Computed values

Crystal & Space group & Case & Method & Electric field gradient V_zz at the Na site [10²¹ V/m²] & Field-gradient asymmetry (V_xx − V_yy)/V_zz at the Na nucleus & ²³Na quadrupolar coupling constant [MHz] & Nuclear quadrupole resonance (NQR) frequency of sodium-23 [MHz] \\
\hline
CdF6NaTl & I4mm & element: Na & DFT-r2SCAN & 0.06 & 0.00 & 0.16 & 0.08 \\